Computed values

## B3 aluminum antimonide
r2SCAN results
lattice constant a: 6.177 Å
density: 4.191 g/cm³
mean distance to the nearest neighbour: 2.675 Å
mean distance from Sb to its 4 nearest neighbours: 2.675 Å
measured: a = 6.136 Å (zincblende, 298 K), density 4.26 g/cm³ (300 K)

## Bi$_3$SbO$_2$S$_4$ (Cm, monoclinic)
evGW@r²SCAN results
calculated band gap: 2.02 eV